## rutile TiO2, Rh substituting for Ti (Rh_Ti), charge 0, spin 1/2, about C2h symmetry, nucleus: Ti with 6 O at 1.92 to 1.99 Å, 3.58 Å from the atom with the most spin, mean of 4 alike
DD-PBE0 on HSE06 geometries results
remark: hardly checked against measurements for such a metal
isotropic hyperfine parameter a for ⁴⁷Ti: 0.67 MHz
axial component of the ⁴⁷Ti hyperfine tensor, (A∥ − a_iso)/2: -0.06 MHz